{"formula": "As2S5", "sg": "Fdd2, #43", "xc": "hybrid DFT (HSE06)", "theoretical width of the largest electronic gap close to E_F [eV]": 3.099, "theoretical energy gap between occupied and unoccupied states [eV]": 3.099, "experimental value": "As2S5 (amorphous): optical gap = 2.2 eV (optical absorption edge)"}
{"formula": "Cd5ZnS2Te4", "sg": "Pm", "case": "neutral Zn interstitial, 24-atom cell", "xc": "DFT (r2SCAN)", "max. displacement of host atoms [Å]": 0.329}
{"formula": "TiTaMoCo", "sg": "F-43m, #216", "xc": "SevenNet-0 (machine-learned potential)", "G_Hill [GPa]": 40.08, "VRH-averaged elastic modulus E [GPa]": 113.3, "elastic stiffness c11 [GPa]": 273.1, "elastic stiffness c12 [GPa]": 188.9, "elastic stiffness c44 [GPa]": 38.76, "polycrystalline Poisson's ratio ν (Hill average)": 0.413}
{"formula": "Ge2SSe", "sg": "Pmn21", "xc": "rev-vdW-DF2", "G_Hill [GPa]": 20.91, "VRH-averaged elastic modulus E [GPa]": 50.75, "polycrystalline Poisson's ratio ν (Hill average)": 0.214}
{"formula": "K4Cu2SbBi", "sg": "Amm2, #38", "xc": "DFT (r2SCAN)", "remark": "doubtful", "hole effective mass m_h* harmonically averaged over directions [m0]": 0.660}
{"formula": "RbFeS2", "sg": "Immm, #71", "case": "nickel-on-iron substitution, substituted fraction x = 1/8", "xc": "DFT (LDA)", "remark": "doubtful: it includes the strain energy of another functional's geometry", "substitution energy [eV]": 1.06}
{"formula": "HfSn2S4Se2", "sg": "C2/m, #12", "case": "2D sheet, layer count 2", "xc": "DFT (LDA)", "ionization energy [eV]": 6.12}
{"formula": "CsCNSe", "sg": "Pnma, #62", "case": "(0 1 0) facet, 12.7 Å thick film", "xc": "DFT (PBEsol)", "ionization energy [eV]": 5.18}
{"formula": "ZnTiN2", "sg": "Pna2_1, #33", "xc": "hybrid DFT (HSE06)", "formation energy per atom [eV/atom]": -0.98}
{"formula": "ordered Rb0.75K0.25Cl2", "sg": "P1, #1", "xc": "DFT (PBEsol)", "atomic volume [Å^3/atom]": 33.9}
{"formula": "Y2RuCo", "sg": "Fm-3m", "case": "(110) surface, 11.8 Å film", "xc": "HSE12s", "remark": "doubtful: it includes the strain energy of another functional's geometry", "surface formation energy [J m⁻²]": -0.41}
{"formula": "ordered Sn0.5Si0.5O2", "sg": "Cmmm, #65", "xc": "DFT (r2SCAN)", "formation energy per atom [eV/atom]": -2.27}